First-principles data

Formula	Space group	System	Method	Remark	Result
LaYAl2O6 (lanthanum yttrium aluminum oxide)	R32	+3.6% [11-20] uniaxial strain	DFT-r2SCAN	-	long-wavelength index of refraction (isotropic average) 2.036
alpha-Si3N4	P31c	-1.2% biaxial strain in the (0001) plane	DFT-PBE	-	energy relative to the unstrained structure 4.699 meV atom⁻¹; mean in-plane stress (negative in compression) -5.752 GPa
cubic perovskite CaMoO3	Pm-3m	at 12 GPa	DFT-r2SCAN	-	electronic DOS in a window of about ±0.2 eV centered on the Fermi energy 0.324 states/eV per atom
Hg3 S2 Se1	R3	-	DFT-PBEsol	-	calculated bandgap energy 0.00 eV
ordered Ti0.5Hf0.5	Pmm2	+1% [100] uniaxial strain	DFT-PBEsol	-	a 3.016 angstrom; cell parameter along the b axis 4.701 angstrom; c-axis length 8.138 angstrom; crystal density 9.775 g/cm³; mean nearest-neighbor separation 2.796 angstrom; shortest Hf–X distance (X in the first shell) 2.735 angstrom
Si5GeP8	Pm	+1.5% biaxial strain in the (010) plane	DFT-PBE	-	maximum distance from Ge to its first-shell neighbors 2.421 angstrom; strain along the (010) plane normal -0.417 %
Al1 Ga1 N1 P1	P3m1	-	SevenNet-l3i5 (machine-learned potential)	-	ΔH_f -0.45 eV/atom
Co2PtNi	Pmmm	-	DFT-PBEsol	-	ΔH_f -0.03 eV/atom
Ge1 O6 Ti2	C2	-	rigid-ion Morse (force field)	doubtful	Voigt–Reuss–Hill shear modulus 18.65 GPa; Hill-averaged Young's modulus 52.50 GPa; ν_VRH 0.408; polycrystalline longitudinal sound velocity 6.731 km/s; transverse acoustic velocity v_T in polycrystalline form 2.658 km/s; θ_D from elastic constants 339.2 K
YSc2N3 (yttrium scandium nitride)	Immm	+1% [100] uniaxial strain	DFT-r2SCAN	-	frequency of the lowest Γ-point optical mode (negative values denote imaginary frequencies) 140.1 cm-1
NaLiTa2Se6 (sodium lithium tantalum selenide)	R3	-	DFT-r2SCAN	-	hole conductivity effective mass (directional harmonic mean) 0.616 m₀
LiVH4	I41md	-	DFT-PBEsol	not the ground state; doubtful	highest spin moment of any atom 1.759 μB